## pristine Ir(111), surface Ir atom (bonded to 9 Ir, and to Ta of the adsorbate; 0.1 Å above the adsorbate-free surface's top heavy atom) beside intact adsorbed Ta(NMe2)5, adsorbed at a surface density of 0.98 × 10¹⁴ per cm²
RPBE ΔSCF on r2SCAN+rVV10 geometries results
remark: its lab check passed, but had no case like this; partly dissociated, with a bond stretched by over 18%
Fermi-referenced Ir 4f7/2 XPS binding energy calibrated to a single measured peak: 60.33 eV
iridium 4f7/2 core-electron binding energy shift (ΔCEBE) from the same level in the substrate: -0.48 eV